{"compound": "trigonal magnesium arsenide", "method": "r²SCAN+rVV10", "shear modulus [GPa]": 28, "Young's modulus [GPa]": 73}
{"compound": "Fe4MoTa", "space_group": "No. 186", "method": "r2SCAN", "shear modulus [GPa]": 113, "Young's modulus [GPa]": 284}